DFT results

A neutral zinc vacancy defect in hexagonal CaZnSi (P6_3/mmc) (calculated in a cell of 24 atoms) was studied in GGA-PBEsol, where its density of states within about 0.4 eV of the Fermi level equals 0.295 states/eV per atom. Indium at the aluminum position in monoclinic Ti3ZnAl (C2/c) (1 out of 6) was studied in HISS, where its density of states within about 0.4 eV of the Fermi level equals 0.587 states/eV per atom. Within r²SCAN, a neutral palladium vacancy defect in monoclinic Co4PdNi3 (C2/m) (calculated in a cell of 32 atoms) is found to have a density of states within about 0.4 eV of the Fermi level of 0.983 states/eV per atom, a spin polarisation near the Fermi level of -71.80 %, a net spin moment of the cell of 39.87 μB and a largest spin moment on one atom of 2.056 μB. tetragonal CaMnNiP2 (I-4m2) was studied in HSE06, where its density of states within about 0.4 eV of the Fermi level equals 0.245 states/eV per atom. Within GGA-PBEsol, a neutral carbon vacancy defect (next to 3 Si and 1 W) in trigonal WSi2C3 (P3m1) (calculated in a cell of 24 atoms) is found to have a density of states within about 0.4 eV of the Fermi level of 0.375 states/eV per atom. Within HSE06, neutral antisite ruthenium on the aluminum sublattice (site 2 of 3) in rhombohedral Ru2CoNi2Al3 (R3m) (calculated in a cell of 32 atoms) is found to have a density of states within about 0.4 eV of the Fermi level of 0.225 states/eV per atom, a spin polarisation near the Fermi level of 5.34 %, a net spin moment of the cell of 17.47 μB and a largest spin moment on one atom of 2.400 μB. BaScB2O6 (R-3) was studied in r²SCAN+D3(BJ)+SOC, where its density of states within about 0.4 eV of the Fermi level equals 0.441 states/eV per atom. A neutral O vacancy (site 2 of 5) in CdSn7O8 (Pmm2) (32-atom cell) was studied in HSE06 (remark: doubtful: the average over energy may be far from the value at the Fermi level itself, and can even change the other way), where its density of states within about 0.4 eV of the Fermi level equals 0.043 states/eV per atom. orthorhombic Ir2Si (Pnma) was studied in r²SCAN+rVV10, where its density of states within about 0.4 eV of the Fermi level equals 0.447 states/eV per atom. Within HSE06, vanadium at the titanium position in tetragonal Ti4N5 (I4/m) (1 out of 16) is found to have a density of states within about 0.4 eV of the Fermi level of 0.189 states/eV per atom. Within LDA, trigonal VSn4S5Se5 (P3m1) is found to have a density of states within about 0.4 eV of the Fermi level of 0.302 states/eV per atom, a spin polarisation near the Fermi level of 57.34 % and a largest spin moment on one atom of 1.323 μB. tetragonal ScCoAl5 (P4/mmm) was studied in TM, where its density of states within about 0.4 eV of the Fermi level equals 0.333 states/eV per atom. Within TASK, magnesium at the niobium position in 2H-NbS2 (1 out of 8) is found to have a density of states within about 0.4 eV of the Fermi level of 0.511 states/eV per atom. Within AM05, trigonal MnMo11Ru4C8N8 (P3m1) is found to have a density of states within about 0.4 eV of the Fermi level of 0.563 states/eV per atom. Within HSE06, Zr substituting for Ti (site 1 of 2) in Ti4MoC5 (R-3m) (8.33% Zr) (remark: doubtful: the cell isn't fully relaxed) is found to have a density of states within about 0.4 eV of the Fermi level of 0.154 states/eV per atom. Within vdW-DF, Nb3Ti5C8 (R3m) is found to have a density of states within about 0.4 eV of the Fermi level of 0.278 states/eV per atom. Within GGA-PBEsol, tetragonal ScCrO4 (I4_1/amd) is found to have a density of states within about 0.4 eV of the Fermi level of 0.405 states/eV per atom, a spin polarisation near the Fermi level of 89.46 % and a largest spin moment on one atom of 0.764 μB. A neutral palladium vacancy defect (site 2 of 3) in tetragonal Sr2Pd4GeBi3 (P-4m2) (calculated in a cell of 30 atoms) was studied in MS-B86bl, where its density of states within about 0.4 eV of the Fermi level equals 0.518 states/eV per atom. Hf5ZrTi2N4 (P1) was studied in r²SCAN, where its density of states within about 0.4 eV of the Fermi level equals 0.425 states/eV per atom. Nickel at the palladium position in rhombohedral La2FePdO6 (R-3) (1 out of 4) was studied in HSE06 (remark: not the ground state), where its density of states within about 0.4 eV of the Fermi level equals 0.071 states/eV per atom, its spin polarisation near the Fermi level equals -99.96 %, its net spin moment of the cell equals 20 μB and its largest spin moment on one atom equals 4.055 μB. cubic BaPbHfNbO6 (F-43m) was studied in GGA-PBEsol, where its density of states within about 0.4 eV of the Fermi level equals 0.309 states/eV per atom and its highest zone-centre vibration of the computed cell equals 782.4 cm⁻¹. Within r²SCAN+D3(BJ), tin at the vanadium position in monoclinic NiV2Se6 (C2/m) (1 out of 6) is found to have a density of states within about 0.4 eV of the Fermi level of 0.383 states/eV per atom. A neutral Pt vacancy (site 3 of 5) in NbMnPt14 (P4/mmm) (32-atom cell) was studied in r²SCAN, where its density of states within about 0.4 eV of the Fermi level equals 1.028 states/eV per atom, its spin polarisation near the Fermi level equals 5.62 % and its largest spin moment on one atom equals 4.177 μB. Neutral antisite gold on the zinc sublattice in orthorhombic Mg3Au2Zn2 (Cmmm) (calculated in a cell of 28 atoms) was studied in GGA-PBEsol (remark: doubtful), where its density of states within about 0.4 eV of the Fermi level equals 0.269 states/eV per atom. Within HISS, magnesium at the silver position in orthorhombic Au2Ag (Fddd) (1 out of 8) is found to have a density of states within about 0.4 eV of the Fermi level of 0.235 states/eV per atom. Within GGA-PBEsol, nickel at the cobalt position (8-fold site) in tetragonal FeCo3Al2 (P4/mmm) (1 out of 12) (remark: doubtful: the average over energy may be far from the value at the Fermi level itself, and can even change the other way) is found to have a density of states within about 0.4 eV of the Fermi level of 0.511 states/eV per atom and a spin polarisation near the Fermi level of -10.30 %. Within r²SCAN, Rh substituting for Ir (next to 4 Ir and 8 Nb) in Nb3Ir4Zn (P4/mmm) (1 in 16) is found to have a density of states within about 0.4 eV of the Fermi level of 0.743 states/eV per atom. A neutral Ti vacancy in Ca2TiIr3 (P63/mmc) (36-atom cell) was studied in HSE06, where its density of states within about 0.4 eV of the Fermi level equals 0.455 states/eV per atom. Within vdW-DF3-opt2, orthorhombic Sc2ZrNi4Si4 (Immm) is found to have a density of states within about 0.4 eV of the Fermi level of 0.524 states/eV per atom. Within r²SCAN-L, HfNiAl5 (P4/mmm) is found to have a density of states within about 0.4 eV of the Fermi level of 0.365 states/eV per atom. hexagonal Zr4InN3 (P6_3/mmc) was studied in GGA-PBEsol, where its density of states within about 0.4 eV of the Fermi level equals 0.280 states/eV per atom. YbRu2Ge2 (I4/mmm) was studied in AM05, where its density of states within about 0.4 eV of the Fermi level equals 0.517 states/eV per atom.